Computed values

HSE06-D3(BJ)//r2SCAN+rVV10 gives the reaction ZrH4* → Zr vacancy + ZrH4(g) at a top Zr atom (originally bonded to 6 F) on amorphous ZrF4 (a-ZrF4) (simulation cell with a 1.39 nm² cross-section parallel to the surface) (remark: not checked against measurements; one site of one small amorphous model) a desorption energy (E_des) of the etch product of 4.39 eV.
ωB97M-V//r2SCAN+rVV10 predicts that the reaction Al(SCH3)3* → Al vacancy + Al(SCH3)3(g) at a top Al atom (originally bonded to 5 F) on 5-coordinate surface site on α-AlF3(01-12) (simulation cell with a 1.92 nm² cross-section parallel to the surface) (remark: not checked against measurements; a state may be metastable) has a desorption energy (E_des) of the etch product of 3.90 eV.
rev-vdW-DF2//r2SCAN+rVV10 gives the reaction ZrH3* + F* → ZrH3F(g) at the added Zr atom (originally bonded to 6 F) on β-ZrF4(100) with one added ZrF4 unit (1.54 nm² cell) (remark: not checked against measurements) a desorption energy (E_des) of the etch product of 2.42 eV.
RPBE//r2SCAN+rVV10 predicts that the reaction CaCl2(NH3)2* + 2 H* (on O) → Ca vacancy holding 2 H + CaCl2(NH3)2(g) at a top Ca atom (originally bonded to 5 O) on bare CaO(100) (1.37 nm² cell) (remark: not checked against measurements; a state may be metastable) has a desorption energy (E_des) of the etch product of 1.45 eV.